Calculated properties

PBEsol gives Ir2NiSi6 (iridium nickel silicide) in I4/mmm, #139 a formation energy of -0.54 eV/atom.

PBE predicts that ordered Zr0.25Ti0.75Se2 in C222, #21 has a formation energy of -0.99 eV/atom.

r²SCAN+rVV10 gives 3R-MoSSe (remark: doubtful: it includes the strain energy of another functional's geometry) a formation energy of -0.89 eV/atom.

r²SCAN+rVV10 gives Ga3Al2As2Sb3 in Cm (remark: doubtful: it includes the strain energy of another functional's geometry) a formation energy of -0.31 eV/atom.

LAK gives Hf2Al3C4 in P63/mmc (remark: doubtful: it includes the strain energy of another functional's geometry) a formation energy of -0.61 eV/atom.

PBE+U predicts that EuFe4P2 in P42/mnm has a formation energy of -0.46 eV/atom.

PBEsol gives LaScO3 (lanthanum scandate) in P21/m, #11 a formation energy of -3.56 eV/atom.

PBEsol gives ordered Mg0.5Zn0.5Te in R3m, #160 a formation energy of -0.59 eV/atom.